Cr1 K2 O12 Te3 (C2/m) by r²SCAN => m_e* along a 0.84 m0, electron effective mass along b 2.0 m0, effective electron mass along c* 45 m0
Cs2Li2PuTe4 (C2/m) by r²SCAN+rVV10 => electron effective mass m_e* at 6° from a 3.1 m0, electron effective mass along b 12 m0, electron m* at 6° relative to the a–b plane normal 19 m0
F7 K1 O4 Re2 (P2/c) by r²SCAN+rVV10 => electron effective mass along b 3.6 m0, electron effective mass m_e* at 3° from a 5.4 m0, electron m* at 3° relative to the a–b plane normal 48 m0
O12 Sb1 Tl2 U3 (C2/m) by r²SCAN+U => electron effective mass along b 14 m0, electron effective mass at 6° from the c axis 46 m0
H1 Nb1 Se2 (R3m) by r²SCAN+rVV10 => m_n* parallel to the (001) plane 0.70 m0, electron effective mass along the c axis 0.59 m0
C6H6KNaO7 (P-1) by r²SCAN+rVV10 => electron effective mass m_e* (15° off the b-axis) 6.5 m0, electron mass in a direction 11° away from the perpendicular to the b–c plane 18 m0, electron m* at 12° relative to the a–b plane normal 35 m0
As1 Cd2 La2 O2 P1 (P4mm) by r²SCAN => m_n* parallel to the (001) plane 0.37 m0, electron effective mass along the c axis 0.88 m0
(NH4)3Zr2(SO4)F9·2H2O (C2/m) by r²SCAN+rVV10 => electron effective mass along b 32 m0, m_e* along a 42 m0
C24H22N4O8S2 (P-1) by r²SCAN+rVV10 => effective mass of electrons at an angle of 20° to [101] 15 m0, effective mass of electrons at an angle of 10° to [10−1] 41 m0
B2H6 (P21/c) by r²SCAN+rVV10 => electron effective mass along b 1.6 m0, electron mass in a direction 12° away from the perpendicular to the b–c plane 2.2 m0, electron effective mass at 12° from the c axis 2.8 m0
KNa3MoO5 (C2/m) by r²SCAN => m_e* along a 2.3 m0, electron effective mass along b 13 m0
Na3 Pa1 S6 Sr2 (C2/m) by r²SCAN+rVV10 => electron effective mass m_e* at 6° from a 38 m0, electron effective mass along b 45 m0
Br2 Cl2 Na2 V1 (Cmmm) by r²SCAN+U+rVV10 => electron effective mass along the c axis 1.4 m0, electron effective mass along b 27 m0, m_e* along a 46 m0
Cl6 Os1 Rb1 Tl1 (C2) by r²SCAN+rVV10 => electron effective mass m_e* at 4° from a 34 m0, electron effective mass along b 36 m0
As1 Ca1 Cl3 Sr2 (P4/mmm) by r²SCAN+rVV10 => m_n* parallel to the (001) plane 0.56 m0, electron effective mass along the c axis 0.49 m0
Li1 O8 Rb3 Tc2 (P-3m1) by r²SCAN => m_n* parallel to the (001) plane 16 m0